Computed values

cubic Sc2GeO4 (No. 227), at 8 GPa / PBEsol / volume: 12.3 Å³ per atom
rock-salt NbC (No. 225) / HISS / calculated band gap: 0.00 eV; vs expt.: band gap 0 eV (NaCl type, a metal, no gap)
tetragonal AuGa3As2Se2 (No. 115) / TM / calculated band gap: 0.00 eV
monoclinic Ge2Sb2Se5 (No. 8), +0.5% uniaxial strain along [100] / HSEsol (remark: doubtful: the cells may differ in a second way, such as a distortion that only some of them made, so their differences needn't come from the stated change) / calculated smallest direct gap: 0.251 eV
V2CoAuNi8 (P-4m2) / MACE-MPA-0 (machine-learned potential) / volume: 12.0 Å³ per atom
VMn3Se6 (R-3) / r²SCAN / lattice constant a: 6.443 Å / lattice constant c: 17.46 Å / density: 5.472 g/cm³ / mean distance to the nearest neighbour: 2.553 Å / shortest distance from Se to its first shell of neighbours: 2.548 Å / longest distance from Se to its first shell of neighbours: 2.630 Å
cubic Sc5AgS8 (No. 216) / LAK / calculated smallest direct gap: 1.912 eV
tetragonal BaY2O2 (No. 139) / LDA / formation energy: -2.59 eV per atom
cubic CdY (No. 221), on the lattice of ZnY / r²SCAN / elastic constant C44: 67.67 GPa / Poisson's ratio (Hill average): 0.338
tetragonal MnGe4Te5 (No. 79) / HISS (remark: not the ground state) / magnetic moment: 0.50 μB per atom
W4Cr3ReSn4 (Amm2) / PBEsol / volume: 17.1 Å³ per atom
PtZn7 (Fm-3m) / PBEsol / lowest optical phonon at the zone centre (negative if imaginary): 90.78 cm⁻¹
monoclinic C5H7N3O3 (No. 14) / rVV10 / calculated band gap: 1.93 eV
cubic Sc3Sn (No. 221) / r²SCAN / volume: 22.9 Å³ per atom
tetragonal AgInZnGeTe4 (No. 82) / BEEF-vdW (remark: doubtful: it includes the strain energy of another functional's geometry) / formation energy: -0.19 eV per atom
rhombohedral Cd5Be2S6Se (No. 160) / PET-OMat-S+D3(BJ) (machine-learned potential) / elastic constant C44: 16.75 GPa / Poisson's ratio (Hill average): 0.363 / longitudinal speed of sound in a polycrystal: 4.375 km/s / transverse speed of sound in a polycrystal: 2.030 km/s / elastic Debye temperature: 242.1 K